| compound | space group | theory | remark | result |
|---|---|---|---|---|
| InN2Sc | C2/m, No. 12 | mBEEF | doubtful | harmonic mean of the directional hole effective masses 0.611 m_e |
| TiRuNiAl | P4mm | PBEsol | without LO-TO splitting | maximum zone-center phonon frequency (no LO-TO splitting) 411 cm⁻¹ |